DFT results

Crystal, Case, Theory, Remark, Result
Si4O5N2 in non-crystalline form, "one HCl molecule, at rest in the deepest energy well of a single cell, centered 2.76 Å from the closest atom of the undisturbed matrix, with a closest contact of 1.61 Å between H and O", r2SCAN+rVV10, "a learned potential made the glass; for the intact gas, which may also react with the glass", Bader charge of the molecule -0.03 e; bond length in the molecule 1.321 Å; largest displacement of an atom of the glass 0.13 Å; strain energy of the glass 0.14 eV
densified amorphous SiO2, "one CO molecule, at one cell's bottleneck, in a ring of 9 Si and 9 O atoms, centred 2.03 Å from the nearest atom of the undisturbed glass, closest contact C to O 2.32 Å, at the transition state", r2SCAN+rVV10, the glass is a bond-switching model, Bader charge of the molecule -0.04 e; bond length in the molecule 1.141 Å; largest displacement of an atom of the glass 0.47 Å; strain energy of the glass 0.48 eV
OSG network (SiCOH) of composition Si32C16O48H32 whose bridging units are 25% CH2, "one CO2 molecule, at rest in the deepest energy well of a single cell, centered 2.94 Å from the closest atom of the undisturbed matrix, with a closest contact of 2.75 Å between O and H", r2SCAN+rVV10, the glass is a bond-switching model, Bader charge of the molecule -0.01 e; longest bond length in the molecule 1.170 Å; largest displacement of an atom of the glass 0.05 Å; strain energy of the glass 0.01 eV
OSG network (SiCOH) of composition Si27C18O45H54 with 1.5 silicon atoms per CH3 group, "one triplet O2 molecule, at rest in the deepest energy well of a single cell, centered 2.36 Å from the closest atom of the undisturbed matrix, with a closest contact of 2.52 Å between O and H", r2SCAN+rVV10, the glass is a bond-switching model; the search can miss sites where the gas takes an electron or reacts, Bader charge of the molecule -0.02 e; share of the free molecule's spin that stays on it 0.99; bond length in the molecule 1.223 Å; largest displacement of an atom of the glass 2.32 Å; strain energy of the glass 0.06 eV
hydrogenated amorphous silicon carbonitride (SiCN:H) with 21% H (modelled as Si46N32C26H28), "one N2 molecule, at one cell's lowest site, centred 1.79 Å from the nearest atom of the undisturbed glass, closest contact N to H 2.41 Å, at rest", r2SCAN+rVV10, "the glass is a bond-switching model; bonds of the glass change; for the intact gas, which may also react with the glass; counted from a lower form of the glass", Bader charge of the molecule -0.04 e; bond length in the molecule 1.114 Å; largest displacement of an atom of the glass 3.20 Å; strain energy of the glass 0.01 eV
hydrogenated a-Si containing 10 atomic percent hydrogen (represented by H12Si108), "one HCl molecule, at one cell's bottleneck, in a ring of 16 Si atoms, centred 1.29 Å from the nearest atom of the undisturbed glass, closest contact H to H 1.34 Å, at the transition state", r2SCAN+rVV10, "a learned potential made the glass; for the intact gas, which may also react with the glass", Bader charge of the molecule -0.10 e; bond length in the molecule 1.318 Å; largest displacement of an atom of the glass 0.94 Å; strain energy of the glass 1.17 eV
a-SiOCN containing 11 at.% H (Si40O40N18C10H14 cell), "one Cl2 molecule, at one cell's bottleneck, in a ring of 11 Si, 1 C, 3 N and 7 O atoms, centred 2.12 Å from the nearest atom of the undisturbed glass, closest contact Cl to H 2.46 Å, at the transition state", r2SCAN+rVV10, "the glass is a bond-switching model; for the intact gas, which may also react with the glass", Bader charge of the molecule 0.01 e; bond length in the molecule 1.979 Å; largest displacement of an atom of the glass 0.32 Å; strain energy of the glass 0.19 eV
sp²-bonded a-BN, "one HF molecule, at the transition state in the bottleneck of one simulation cell, within a ring of 9 B and 9 N, centered 2.15 Å from the nearest atom of the unperturbed glass, shortest contact H···N 1.45 Å", r2SCAN+rVV10, "the glass is a bond-switching model; for the intact gas, which may also react with the glass", Bader charge of the molecule -0.10 e; bond length in the molecule 0.979 Å; largest displacement of an atom of the glass 0.29 Å; strain energy of the glass 0.30 eV
amorphous SiC:H with a hydrogen content of 42 at.% (simulation cell Si40C44H60), "one triplet O2 molecule, at rest in the deepest energy well of a single cell, centered 2.07 Å from the closest atom of the undisturbed matrix, with a closest contact of 1.97 Å between O and H", r2SCAN+rVV10, the glass is a bond-switching model; the search can miss sites where the gas takes an electron or reacts, Bader charge of the molecule -0.11 e; share of the free molecule's spin that stays on it 0.95; bond length in the molecule 1.231 Å; largest displacement of an atom of the glass 0.15 Å; strain energy of the glass 0.07 eV
Si28B6P4O75 model of BPSG with three B and two P for every 14 Si, "one HCl molecule, at rest in the deepest energy well of a single cell, centered 2.84 Å from the closest atom of the undisturbed matrix, with a closest contact of 1.65 Å between H and O", r2SCAN+rVV10, "the glass is a bond-switching model; for the intact gas, which may also react with the glass", Bader charge of the molecule -0.04 e; bond length in the molecule 1.326 Å; largest displacement of an atom of the glass 0.15 Å; strain energy of the glass 0.06 eV
HfO2 in non-crystalline form, "one H2O molecule, at rest in the deepest energy well of a single cell, centered 2.08 Å from the closest atom of the undisturbed matrix, with a closest contact of 1.43 Å between H and O", r2SCAN+rVV10, "a learned potential made the glass; bonds of the glass change; for the intact gas, which may also react with the glass", Bader charge of the molecule -0.04 e; longest bond length in the molecule 1.033 Å; largest displacement of an atom of the glass 0.71 Å; strain energy of the glass 0.61 eV
hydrogenated amorphous silicon carbonitride (SiCN:H) with 39% H (modelled as Si36N22C28H54), "one CO2 molecule, at one cell's lowest site, centred 2.13 Å from the nearest atom of the undisturbed glass, closest contact C to H 2.25 Å, at rest", r2SCAN+rVV10, "the glass is a bond-switching model; for the intact gas, which may also react with the glass", Bader charge of the molecule -0.06 e; longest bond length in the molecule 1.170 Å; largest displacement of an atom of the glass 1.79 Å; strain energy of the glass 0.05 eV